First-principles data

TaMnGa in No. 107 by MACE-MPA-0 (machine-learned potential) (remark: doubtful: it relaxed to a cell whose proportions differ from the given one's by over 8%) => VRH shear modulus G 44.91 GPa, Young's modulus (Voigt–Reuss–Hill average) 120.6 GPa, C11 177.7 GPa, C12 117.4 GPa, C13 112.9 GPa, C33 130.7 GPa
Sc2Sn2O7 in C2/m by SevenNet-0 (machine-learned potential) => VRH shear modulus G 36.69 GPa, Young's modulus (Voigt–Reuss–Hill average) 99.11 GPa, Poisson's ratio (Voigt–Reuss–Hill average) 0.351, speed of sound (longitudinal, polycrystalline) 5.990 km s⁻¹, speed of sound (shear waves, polycrystal) 2.873 km s⁻¹, ΘD (elastic) 390.7 K
VMoF6 in No. 148 by PET-OMat-S (machine-learned potential) => VRH shear modulus G 20.04 GPa, Young's modulus (Voigt–Reuss–Hill average) 40.88 GPa, C11 40.18 GPa, C12 -19.16 GPa, C13 18.28 GPa, C33 61.08 GPa
MgGeAs2 in No. 122, under 0.5 GPa pressure by vdW-DF2 => VRH shear modulus G 24.51 GPa, Young's modulus (Voigt–Reuss–Hill average) 62.20 GPa, C11 69.28 GPa, C12 33.35 GPa, C13 34.45 GPa, C33 61.41 GPa
TiSiSe in No. 129 by DFT (PBEsol) => VRH shear modulus G 88.31 GPa, Young's modulus (Voigt–Reuss–Hill average) 213.5 GPa, C11 249.6 GPa, C12 84.04 GPa, C13 76.66 GPa, C33 156.7 GPa
half-Heusler TiNiGe in No. 216 by SevenNet-l3i5 (machine-learned potential) => VRH shear modulus G 53.28 GPa, Young's modulus (Voigt–Reuss–Hill average) 144.8 GPa, C11 246.3 GPa, C12 132.6 GPa, C44 51.04 GPa, Poisson's ratio (Voigt–Reuss–Hill average) 0.358
MgCd2HgS4 in No. 156, using the MgCd2HgSe4 cell parameters by PET-OMat-S (machine-learned potential) => VRH shear modulus G 17.88 GPa, Young's modulus (Voigt–Reuss–Hill average) 43.69 GPa, C11 51.60 GPa, C12 16.46 GPa, C13 11.07 GPa, C33 55.03 GPa
γ-CuI by DFT (PBEsol) => VRH shear modulus G 15.76 GPa, Young's modulus (Voigt–Reuss–Hill average) 42.65 GPa, C11 60.61 GPa, C12 42.36 GPa, C44 22.71 GPa [observed: C11 = 45.1 GPa (sphalerite), C12 = 30.7 GPa (sphalerite), C44 = 18.2 GPa (sphalerite)]
VNiPd in Pmmn by PET-OMat-S (machine-learned potential) => VRH shear modulus G 74.70 GPa, Young's modulus (Voigt–Reuss–Hill average) 198.2 GPa, Poisson's ratio (Voigt–Reuss–Hill average) 0.327, speed of sound (longitudinal, polycrystalline) 5.617 km s⁻¹, speed of sound (shear waves, polycrystal) 2.849 km s⁻¹, ΘD (elastic) 404.4 K
HfW2C2 in R-3m by MACE-MPA-0 (machine-learned potential) => VRH shear modulus G 146.0 GPa, Young's modulus (Voigt–Reuss–Hill average) 381.5 GPa, C11 513.0 GPa, C12 201.6 GPa, C13 251.3 GPa, C33 534.2 GPa
LaZnGa2Al4 in P4/mmm by DFT (PBEsol) => VRH shear modulus G 47.72 GPa, Young's modulus (Voigt–Reuss–Hill average) 118.9 GPa, C11 122.1 GPa, C12 45.61 GPa, C13 55.05 GPa, C33 153.6 GPa
CsK3S2 in No. 115 by SevenNet-0 (machine-learned potential) => VRH shear modulus G 4.55 GPa, Young's modulus (Voigt–Reuss–Hill average) 12.49 GPa, C11 23.69 GPa, C12 16.27 GPa, C13 9.75 GPa, C33 29.14 GPa
RaMgSbH in P3m1, on the lattice of RaMgAsH by PET-MAD-S 1.6 (machine-learned potential) => VRH shear modulus G 22.12 GPa, Young's modulus (Voigt–Reuss–Hill average) 57.95 GPa, C11 96.72 GPa, C12 40.33 GPa, C13 37.62 GPa, C33 54.31 GPa
Fe5Ni3 in Cmmm by MACE-MPA-0 (machine-learned potential) => VRH shear modulus G 62.38 GPa, Young's modulus (Voigt–Reuss–Hill average) 165.0 GPa, Poisson's ratio (Voigt–Reuss–Hill average) 0.322, speed of sound (longitudinal, polycrystalline) 5.386 km s⁻¹, speed of sound (shear waves, polycrystal) 2.758 km s⁻¹, ΘD (elastic) 407.2 K
VRe2 in No. 227, using the VMn2 cell parameters by DFT (PBEsol) (remark: doubtful) => VRH shear modulus G 177.7 GPa, Young's modulus (Voigt–Reuss–Hill average) 498.1 GPa, C44 263.1 GPa, Poisson's ratio (Voigt–Reuss–Hill average) 0.402, speed of sound (longitudinal, polycrystalline) 7.262 km s⁻¹, speed of sound (shear waves, polycrystal) 2.941 km s⁻¹
InGa3Al2N6 in R3 by PET-OMat-S (machine-learned potential) => VRH shear modulus G 102.1 GPa, Young's modulus (Voigt–Reuss–Hill average) 253.9 GPa, C11 316.4 GPa, C12 106.8 GPa, C13 79.36 GPa, C33 321.7 GPa
cubic perovskite CsZnF3 by DFT (PBEsol) => VRH shear modulus G 35.65 GPa, Young's modulus (Voigt–Reuss–Hill average) 92.58 GPa, maximum zone-centre vibrational frequency of the computational cell 386.9 cm⁻¹, Poisson's ratio (Voigt–Reuss–Hill average) 0.298, speed of sound (longitudinal, polycrystalline) 4.660 km s⁻¹, speed of sound (shear waves, polycrystal) 2.498 km s⁻¹
CoTi3Cu4 in P4mm by MACE-MPA-0 (machine-learned potential) => VRH shear modulus G 35.21 GPa, Young's modulus (Voigt–Reuss–Hill average) 96.76 GPa, C11 138.7 GPa, C12 118.9 GPa, C13 117.3 GPa, C33 178.7 GPa
K2AgAuSe2 in No. 187 by MACE-MPA-0 (machine-learned potential) => VRH shear modulus G 13.59 GPa, Young's modulus (Voigt–Reuss–Hill average) 35.24 GPa, C11 73.98 GPa, C12 43.47 GPa, C13 9.10 GPa, C33 30.54 GPa
Sc5SiTe4 in No. 87 by PET-OMAD-S (machine-learned potential) => VRH shear modulus G 39.37 GPa, Young's modulus (Voigt–Reuss–Hill average) 99.16 GPa, C11 148.9 GPa, C12 33.04 GPa, C13 17.16 GPa, C33 186.6 GPa
PoBiBr in No. 156 by PET-MAD-S 1.6+D3(BJ) (machine-learned potential) => VRH shear modulus G 11.89 GPa, Young's modulus (Voigt–Reuss–Hill average) 30.80 GPa, C11 48.38 GPa, C12 15.87 GPa, C13 17.87 GPa, C33 30.23 GPa
P2Se3 in P-3m1 by PBEsol+D3(BJ) => VRH shear modulus G 31.08 GPa, Young's modulus (Voigt–Reuss–Hill average) 79.69 GPa, C11 141.7 GPa, C12 43.19 GPa, C13 29.96 GPa, C33 82.10 GPa
Ta3HgN in Cmcm by MACE-MPA-0 (machine-learned potential) => VRH shear modulus G 60.43 GPa, Young's modulus (Voigt–Reuss–Hill average) 162.8 GPa, Poisson's ratio (Voigt–Reuss–Hill average) 0.347, speed of sound (longitudinal, polycrystalline) 4.000 km s⁻¹, speed of sound (shear waves, polycrystal) 1.935 km s⁻¹, ΘD (elastic) 259.2 K
RuAl5 in No. 164 by MACE-MPA-0 (machine-learned potential) => VRH shear modulus G 40.34 GPa, Young's modulus (Voigt–Reuss–Hill average) 105.5 GPa, C11 158.1 GPa, C12 60.86 GPa, C13 61.27 GPa, C33 141.7 GPa
MgZn5Te6 in No. 156 by SevenNet-0 (machine-learned potential) => VRH shear modulus G 15.01 GPa, Young's modulus (Voigt–Reuss–Hill average) 40.21 GPa, C11 62.55 GPa, C12 33.95 GPa, C13 27.55 GPa, C33 72.05 GPa
PrIrSi in No. 129 by PET-OMat-S (machine-learned potential) => VRH shear modulus G 62.21 GPa, Young's modulus (Voigt–Reuss–Hill average) 144.1 GPa, C11 210.0 GPa, C12 61.01 GPa, C13 32.40 GPa, C33 67.40 GPa
Ag3Sn5 in No. 47 by PET-MAD-S 1.6 (machine-learned potential) => VRH shear modulus G 9.23 GPa, Young's modulus (Voigt–Reuss–Hill average) 26.24 GPa, Poisson's ratio (Voigt–Reuss–Hill average) 0.421, speed of sound (longitudinal, polycrystalline) 2.865 km s⁻¹, speed of sound (shear waves, polycrystal) 1.057 km s⁻¹, ΘD (elastic) 125.5 K
Cs6O2ClBr in No. 65 by MACE-MPA-0 (machine-learned potential) => VRH shear modulus G 8.01 GPa, Young's modulus (Voigt–Reuss–Hill average) 20.77 GPa, Poisson's ratio (Voigt–Reuss–Hill average) 0.296, speed of sound (longitudinal, polycrystalline) 2.601 km s⁻¹, speed of sound (shear waves, polycrystal) 1.399 km s⁻¹, ΘD (elastic) 137.9 K
Ga4As3Bi in No. 215 by PET-OMAD-S (machine-learned potential) => VRH shear modulus G 30.55 GPa, Young's modulus (Voigt–Reuss–Hill average) 77.26 GPa, C11 82.71 GPa, C12 40.71 GPa, C44 39.28 GPa, Poisson's ratio (Voigt–Reuss–Hill average) 0.265
Rb2CdPb in Cmcm by SevenNet-l3i5 (machine-learned potential) => VRH shear modulus G 5.74 GPa, Young's modulus (Voigt–Reuss–Hill average) 15.07 GPa, Poisson's ratio (Voigt–Reuss–Hill average) 0.313, speed of sound (longitudinal, polycrystalline) 2.144 km s⁻¹, speed of sound (shear waves, polycrystal) 1.119 km s⁻¹, ΘD (elastic) 105.3 K
Y3PtZn2 in No. 164 by SevenNet-0 (machine-learned potential) => VRH shear modulus G 21.00 GPa, Young's modulus (Voigt–Reuss–Hill average) 57.85 GPa, C11 105.5 GPa, C12 64.78 GPa, C13 64.87 GPa, C33 109.4 GPa
TiSn2O6 in No. 162 by DFT (r2SCAN) => VRH shear modulus G 114.7 GPa, Young's modulus (Voigt–Reuss–Hill average) 291.7 GPa, C11 383.4 GPa, C12 168.7 GPa, C13 146.2 GPa